PET-MAD-S 1.6 (machine-learned potential) predicts that NbPtCu4 [No. 216] (+2.4% equibiaxial strain in (001)) has a strain energy of 13.68 meV atom⁻¹ and a mean biaxial stress (tension positive) of 6.997 GPa.
PBEsol gives TaNb2W4Mo [No. 166] a calculated bandgap of 0.00 eV.